Simulation summary

| Formula | Symmetry | Functional | Density of states N(E) averaged over approximately EF ± 0.2 eV [states/eV per atom] | ⟨vF⟩ [10⁵ m/s] |
|---|---|---|---|---|
| CuO | No. 131 | PBE | 0.553 | 2.996 |